{"formula": "(0001)-oriented Pd₃RhAs₈ surface", "sg": "R3̄, no. 148", "case": "d_slab = 10.4 Å", "xc": "hybrid DFT (HSE06)", "remark": "doubtful: the cells may differ in a second way, such as a distortion that only some of them made, so their differences needn't come from the stated change", "vacuum work function [eV]": 4.87}
{"formula": "CoPt2Ni3", "sg": "Cm", "case": "(010) surface, 6.6 Å film", "xc": "r2SCAN+rVV10", "vacuum work function [eV]": 4.69}
{"formula": "(100)-oriented CaBaSb surface", "sg": "P4/nmm, no. 129", "case": "d_slab = 12.3 Å", "xc": "hybrid DFT (HSE06)", "vacuum work function [eV]": 2.69}
{"formula": "(010)-oriented AuPtNb surface", "sg": "Cmcm, no. 63", "case": "d_slab = 14.9 Å", "xc": "mBEEF", "vacuum work function [eV]": 5.41}
{"formula": "(001)-oriented InCuAu₃ surface", "sg": "Pmmn, no. 59", "case": "d_slab = 15.6 Å", "xc": "HISS", "vacuum work function [eV]": 4.12}
{"formula": "Sc3As2Se", "sg": "Immm", "case": "(001) surface, 11.5 Å film", "xc": "optB88-vdW", "vacuum work function [eV]": 3.82}
{"formula": "(110)-oriented Ni₅Fe surface", "sg": "P4/mmm, no. 123", "case": "d_slab = 5.2 Å", "xc": "DFT (r2SCAN)", "vacuum work function [eV]": 4.87}
{"formula": "(112̄0)-oriented CuMg₂Ca₂ surface", "sg": "R3̄m, no. 166", "case": "d_slab = 7.8 Å", "xc": "DFT (r2SCAN)", "vacuum work function [eV]": 3.35}
{"formula": "(100)-oriented NiPt₂Fe₃ surface", "sg": "C2/m, no. 12", "case": "d_slab = 12.8 Å", "xc": "hybrid DFT (HSE06)", "vacuum work function [eV]": 4.81}
{"formula": "Ti4TaN4", "sg": "I4/m", "case": "(100) surface, 6.6 Å film", "xc": "HISS", "vacuum work function [eV]": 2.76}
{"formula": "GaIn₂Sr₄", "case": "(101̄1)-cut slab, ~14 Å thick, indexed on the ordered crystal's axes, outermost Sr replaced by Ca", "xc": "optB88-vdW", "vacuum work function [eV]": 2.36}
{"formula": "(101̄0)-oriented Al₃Ni₂CoZr₃ surface", "sg": "P6̄2m, no. 189", "case": "d_slab = 11.7 Å", "xc": "MS-B86bl", "vacuum work function [eV]": 3.57}